Crystal  Space group  System  Functional  Calculated band gap [eV]
GaPd6Te  P4/mmm  -  PBEsol  0.00
Fe-Co-Ga compound FeCo6Ga3  P21/m, No. 11  uniaxial strain ε = +3% along [100]  r2SCAN  0.00